Simulation summary

gaseous GeMeI3 (name: triiodo(methyl)germane) was studied in B2GP-PLYP-D3(BJ)//ωB97X-D3(BJ) (remark: not checked against measurements), where its vertical ionisation energy (VIE) equals 9.28 eV, its adiabatic ionisation energy to the rearranged cation equals 8.87 eV and its electron affinity (adiabatic) equals 1.91 eV.

Within ωB97M-V//ωB97X-D3(BJ), gaseous AuMe(PH3) (name: methyl(phosphine)gold) (remark: not checked against measurements) is found to have a vertical ionisation energy (VIE) of 8.64 eV and an adiabatic ionization potential of 8.33 eV.

Within r2SCAN-D4//ωB97X-D3(BJ), gaseous GeHCl2 (name: dichlorogermyl radical) (remark: not checked against measurements) is found to have a vertical ionisation energy (VIE) of 9.28 eV, an adiabatic ionization potential of 8.29 eV, a vertical electron affinity of 2.01 eV, an electron affinity (adiabatic) of 2.90 eV and a VDE (anion) of 3.42 eV.

gaseous HfCp2(NH2) (name: amidobis(cyclopentadienyl)hafnium) was studied in ωB97M-V//ωB97X-D3(BJ) (remark: not checked against measurements), where its vertical ionisation energy (VIE) equals 5.29 eV and its adiabatic ionization potential equals 5.27 eV.

Within CCSD(T)//ωB97X-D3(BJ), gaseous TaCl2Br2 (name: dibromodichlorotantalum) (remark: not checked against measurements) is found to have a vertical ionisation energy (VIE) of 7.30 eV, an adiabatic ionization potential of 7.00 eV, a vertical electron affinity of 1.66 eV, an electron affinity (adiabatic) of 1.98 eV and a VDE (anion) of 2.29 eV.

gaseous MoF4 (name: molybdenum tetrafluoride) was studied in PBE0-D3(BJ)//ωB97X-D3(BJ) (remark: not checked against measurements), where its vertical ionisation energy (VIE) equals 10.06 eV, its adiabatic ionization potential equals 9.48 eV, its vertical electron affinity equals 0.26 eV, its electron affinity (adiabatic) equals 2.32 eV and its VDE (anion) equals 3.74 eV.

gaseous LaOCl (name: chlorooxolanthanum) was studied in PBE0-D3(BJ)//ωB97X-D3(BJ) (remark: not checked against measurements), where its vertical ionisation energy (VIE) equals 8.98 eV, its adiabatic ionization potential equals 8.82 eV, its vertical electron affinity equals 1.01 eV, its electron affinity (adiabatic) equals 1.00 eV and its VDE (anion) equals 1.13 eV.

gaseous SiMe3(NCO) (name: (isocyanato)trimethylsilane) was studied in B2GP-PLYP-D3(BJ)//ωB97X-D3(BJ) (remark: not checked against measurements), where its vertical ionisation energy (VIE) equals 10.48 eV and its adiabatic ionization potential equals 9.64 eV.

Within PBE0-D3(BJ)//ωB97X-D3(BJ), gaseous Ga(allyl)2 (name: bis(allyl)gallium) (remark: not checked against measurements) is found to have a vertical ionisation energy (VIE) of 6.68 eV, an adiabatic ionization potential of 5.97 eV, a vertical electron affinity of 1.11 eV, an electron affinity (adiabatic) of 1.54 eV and a VDE (anion) of 1.76 eV.

gaseous Sr(O2CH) (name: (formato)strontium) was studied in r2SCAN-D4//ωB97X-D3(BJ) (remark: not checked against measurements), where its vertical ionisation energy (VIE) equals 5.20 eV, its adiabatic ionization potential equals 5.08 eV, its vertical electron affinity equals 0.66 eV, its electron affinity (adiabatic) equals 0.69 eV and its VDE (anion) equals 0.76 eV.

Within PBE0-D3(BJ)//ωB97X-D3(BJ), gaseous ZrO(OH) (name: hydroxooxozirconium) (remark: not checked against measurements) is found to have a vertical ionisation energy (VIE) of 6.80 eV, an adiabatic ionization potential of 6.71 eV, a vertical electron affinity of 1.03 eV, an electron affinity (adiabatic) of 1.08 eV and a VDE (anion) of 1.12 eV.

Within ωB97M-V//ωB97X-D3(BJ), gaseous n-Si4H10 (name: tetrasilane) is found to have a vertical ionisation energy (VIE) of 9.74 eV, an adiabatic ionization potential of 8.75 eV and an electron affinity (adiabatic) of 0.12 eV.

Within r2SCAN-D4//ωB97X-D3(BJ), gaseous Si(SH)3 (name: tris(sulfanyl)silicon) (remark: not checked against measurements) is found to have a vertical ionisation energy (VIE) of 7.72 eV, an adiabatic ionization potential of 6.77 eV, a vertical electron affinity of 1.22 eV, an electron affinity (adiabatic) of 2.07 eV and a VDE (anion) of 2.90 eV.

gaseous CH2I (name: iodomethyl radical) was studied in B2GP-PLYP-D3(BJ)//ωB97X-D3(BJ) (remark: not checked against measurements), where its vertical ionisation energy (VIE) equals 8.32 eV, its vertical electron affinity equals 0.39 eV, its electron affinity (adiabatic) equals 1.02 eV and its VDE (anion) equals 1.83 eV.

Within PBE0-D3(BJ)//ωB97X-D3(BJ), gaseous In(NHMe)3 (name: tris(methylamido)indium) (remark: not checked against measurements) is found to have a vertical ionisation energy (VIE) of 7.64 eV, an adiabatic ionization potential of 7.37 eV, an electron affinity (adiabatic) of 0.59 eV and a VDE (anion) of 1.23 eV.

gaseous SiCl3(OSiMe3) (name: trichloro(trimethylsiloxy)silane) was studied in B2GP-PLYP-D3(BJ)//ωB97X-D3(BJ) (remark: not checked against measurements), where its vertical ionisation energy (VIE) equals 10.64 eV, its adiabatic ionization potential equals 9.57 eV, its electron affinity (adiabatic) equals 0.30 eV and its VDE (anion) equals 2.61 eV.

gaseous GeClI (name: chloroiodogermylene) was studied in B2GP-PLYP-D3(BJ)//ωB97X-D3(BJ), where its vertical ionisation energy (VIE) equals 9.48 eV.

gaseous Hf(NMe2) (name: (dimethylamido)hafnium) was studied in CCSD(T)//ωB97X-D3(BJ) (remark: not checked against measurements; spin-contaminated), where its vertical ionisation energy (VIE) equals 6.02 eV and its adiabatic ionization potential equals 5.93 eV.

gaseous V(OiPr)3 (name: triisopropoxovanadium) was studied in PBE0-D3(BJ)//ωB97X-D3(BJ) (remark: not checked against measurements), where its vertical ionisation energy (VIE) equals 7.06 eV, its adiabatic ionization potential equals 6.27 eV, its vertical electron affinity equals 0.09 eV, its electron affinity (adiabatic) equals 0.84 eV and its VDE (anion) equals 1.59 eV.

gaseous Ge(OH)(OiPr) (name: hydroxo(isopropoxo)germanium) was studied in r2SCAN-D4//ωB97X-D3(BJ) (remark: not checked against measurements), where its vertical ionisation energy (VIE) equals 9.42 eV, its adiabatic ionization potential equals 8.84 eV, its electron affinity (adiabatic) equals 0.30 eV and its VDE (anion) equals 0.46 eV.

gaseous YCl2(NEtMe) (name: dichloro(ethylmethylamido)yttrium) was studied in r2SCAN-D4//ωB97X-D3(BJ) (remark: not checked against measurements), where its vertical ionisation energy (VIE) equals 8.24 eV, its adiabatic ionisation energy to the rearranged cation equals 7.49 eV, its vertical electron affinity equals 0.98 eV, its electron affinity (adiabatic) equals 1.08 eV and its VDE (anion) equals 1.23 eV.

Within r2SCAN-D4//ωB97X-D3(BJ), gaseous InH2I (name: dihydridoiodoindium) (remark: not checked against measurements) is found to have a vertical ionisation energy (VIE) of 9.23 eV, an adiabatic ionization potential of 8.96 eV and an electron affinity (adiabatic) of 1.31 eV.

Within ωB97M-V//ωB97X-D3(BJ), gaseous AlH(NiPr2) (name: (diisopropylamido)hydridoaluminium) (remark: not checked against measurements) is found to have a vertical ionisation energy (VIE) of 7.05 eV, an adiabatic ionization potential of 5.69 eV, a vertical electron affinity of 0.69 eV, an electron affinity (adiabatic) of 1.21 eV and a VDE (anion) of 1.48 eV.

Within r2SCAN-D4//ωB97X-D3(BJ), gaseous RuOF3 (name: trifluorooxoruthenium) (remark: not checked against measurements) is found to have a vertical ionisation energy (VIE) of 10.65 eV, an adiabatic ionization potential of 10.45 eV and a vertical electron affinity of 2.37 eV.